Formula, Symmetry, System, Method, Remark, Result, experiment
Zr₃Si₃N₈, "R3, #146", -, GGA-PBEsol, -, harmonic mean of the directional hole effective masses 1.494 m_e, -
Mg2SnGeN4, Pc, -, GGA-PBE, -, theoretical widest gap in the density of states around EF 1.698 eV; theoretical HOMO-LUMO energy gap ΔEHL 1.698 eV, -
ordered Mg₀.₇₅Zn₀.₂₅Se, "P4̄3m, #215", -, GGA-PBEsol, -, direction-averaged optical dielectric constant 5.295; polarization-averaged long-wavelength refractive index 2.301; extraordinary minus ordinary refractive index 0.000, -
ordered Ge₁.₅Si₁.₅N₄, "P6̄, #174", "neutral nitrogen antisite on the silicon site, 28-atom cell", revPBE+D3(BJ), doubtful, net spin magnetic moment per cell 0.499 Bohr magnetons; highest spin magnetic moment among all atomic sites 0.117 Bohr magnetons, -
(100)-oriented HfThSi₂O₈ surface, "I4̄m2, #119", 6.9 Å film, r²SCAN, -, γ_surf 0.91 J/m², -
GeSiN₂O, "Cc, #9", "neutral native nitrogen interstitial, 30-atom cell, from the pure elements", MACE-MPA-0+D3(BJ) (machine-learned potential), -, ΔEf 3.82 eV, -
(001)-oriented tetragonal scheelite bismuth orthovanadate surface, -, 11.6 Å film, HSE03, -, theoretical bandgap 3.11 eV, -
Ti3WCN, Imm2, "(010) surface, 4.3 Å film", r2SCAN+SOC, doubtful: it includes the strain energy of another functional's geometry, γ_surf 2.02 J/m², -
(110)-oriented 3C-aluminum nitride surface, -, 9.3 Å film, RPBE, -, electron affinity 2.76 eV, AlN (P63mc): electron affinity 1.9 eV
(001)-oriented rutile hafnium dioxide surface, "P4₂/mnm, #136", 4.8 Å film, HSE, -, theoretical bandgap 3.87 eV, "bulk HfO2 (monoclinic, P21/c): band gap 5.8 eV"
Lu, P63/mmc, "(0001) surface, 16.4 Å film", GGA-PBEsol, -, density of states within about 0.2 eV of the Fermi energy 2.179 states/eV per atom, -
germanium oxide, -, "(001) thin film, about 9 Å thick, with S for the outermost O", r²SCAN, -, theoretical bandgap 1.89 eV, -
(110)-oriented B2 MgAu surface, -, 4.6 Å film, LDA, -, density of states within about 0.2 eV of the Fermi energy 0.438 states/eV per atom, -
LaYAuCuO₄, "P6̄m2, #187", "manganese-for-copper substitution, 1 in 6", GGA-PBEsol, -, net spin magnetic moment per cell 4 Bohr magnetons, -
(100)-oriented alpha-lead(IV) oxide surface, -, 7.6 Å film, GGA-PBEsol, -, electron affinity 7.28 eV, -
(112̄0)-oriented AgGaSeTe surface, "P3m1, #156", 5.8 Å film, LDA, "doubtful: the cells may differ in a second way, such as a distortion that only some of them made, so their differences needn't come from the stated change", theoretical smallest direct gap 1.226 eV, -